With DFT-LDA, we obtain for tetragonal AgMgLiTe₂ in I4̄m2, tetragonal an electron effective mass m* of 0.13 m_e.
Calculations on tetragonal BaFr₂Cl₄ in I4/mmm, tetragonal with rMS-RPBEl yield an electron effective mass m* of 0.47 m_e.